First-principles data

B4 ZnO, (Va_{Zn}–Cu_{Zn}) defect complex, charge -1, spin 1, about Cs symmetry, nucleus: Zn with 4 O at 1.95 to 2.03 Å, 3.22 Å from the atom with the most spin, mean of 2 alike / DD-PBE0 on HSE06 geometries / ⁶⁷Zn quadrupolar coupling constant CQ: 10.4 MHz / Voronoi spin population of the atom: 0.004 electrons